Calculated properties

* WO2Cl2 (Pmc21), biaxial ε_∥ = -1%, (100) plane: rVV10 (remark: without LO-TO splitting) highest zone-center phonon 967 cm-1
* HgMoF6 (R-3m): DFT (PBEsol) lowest optical phonon at the zone centre (negative if imaginary) 15.35 cm⁻¹